Compound & Space group & Theory & Heat of formation [eV per atom] \\
\hline
Ca$_3$Pd$_4$In$_4$ & I$\bar{4}$3m & r²SCAN & -0.63 \\